Computed values

[DFT-HSE06] diamond cubic elemental silicon [Fd-3m, cubic], C in an interstitial position, charge -1, spin 1/2, about Cs symmetry, nucleus: Si with 1 C at 1.80 Å and 3 Si at 2.33 to 2.44 Å, 3.02 Å from the atom with the most spin (remark: the isotropic part lacks core polarization): isotropic ²⁹Si hyperfine coupling a = -69.2 MHz, axial ²⁹Si hyperfine coupling b (A∥ = a + 2b) = -1.26 MHz
[r2SCAN on HSE06 geometries] 4H-SiC [P63mc], interstitial C next to interstitial O, 4H polytype, charge +1, spin 1/2, about Cs symmetry, nucleus: Si with 4 C at 1.85 to 1.89 Å, 2.46 Å from the atom with the most spin, mean of 2 alike (remark: the isotropic part lacks core polarization): isotropic ²⁹Si hyperfine coupling a = -39.5 MHz, axial ²⁹Si hyperfine coupling b (A∥ = a + 2b) = -4.18 MHz
[r2SCAN on HSE06 geometries] alpha-quartz silicon(IV) oxide [P3_221, trigonal], defect pair of Si-site As and H in an interstitial position, charge -1, spin 1/2, about C1 symmetry, nucleus: Si with 4 O at 1.58 to 1.63 Å, 2.94 Å from the atom with the most spin (remark: this charge is never the stable one; the isotropic part lacks core polarization): isotropic ²⁹Si hyperfine coupling a = -25.5 MHz, axial ²⁹Si hyperfine coupling b (A∥ = a + 2b) = -1.99 MHz
[DFT-HSE06] β-Si3N4 [P63/m], B on Si's site next to C on Si's site, charge 0, spin 1/2, about C1 symmetry, nucleus: Si with 4 N at 1.72 to 1.73 Å, 1.72 Å from the atom with the most spin, the lower in isotropic coupling's size of 2 such (remark: the isotropic part lacks core polarization): isotropic ²⁹Si hyperfine coupling a = 30.5 MHz, axial ²⁹Si hyperfine coupling b (A∥ = a + 2b) = 0.69 MHz
[r2SCAN on HSE06 geometries] sinoite (disilicon dinitride oxide), defect pair of O-site F and the Si vacancy, charge -2, spin 1/2, about C1 symmetry, nucleus: Si with 1 O at 1.63 Å and 3 N at 1.68 to 1.76 Å, 1.68 Å from the atom with the most spin, mean of 2 alike (remark: the isotropic part lacks core polarization): isotropic ²⁹Si hyperfine coupling a = 32.3 MHz, axial ²⁹Si hyperfine coupling b (A∥ = a + 2b) = -2.18 MHz
[DD-PBE0 on HSE06 geometries] HfSiO4 [I41/amd], vacancy of O next to a vacancy of O, charge -1, spin 1/2, about C1 symmetry, nucleus: Si with 3 O at 1.69 to 1.70 Å, 3.02 Å from the atom with the most spin (remark: this charge is never the stable one; the isotropic part lacks core polarization): isotropic ²⁹Si hyperfine coupling a = 80.1 MHz, axial ²⁹Si hyperfine coupling b (A∥ = a + 2b) = -5.79 MHz
[r2SCAN on HSE06 geometries] zinc-blende SiGe [F-43m], vacancy of Ge next to interstitial F, an ordered alloy, charge -1, spin 1, about Cs symmetry, nucleus: Si with 1 F at 1.63 Å and 3 Si at 2.34 Å, part of the defect, 4.12 Å from the atom with the most spin (remark: the isotropic part lacks core polarization): isotropic ²⁹Si hyperfine coupling a = -0.83 MHz, axial ²⁹Si hyperfine coupling b (A∥ = a + 2b) = 0.24 MHz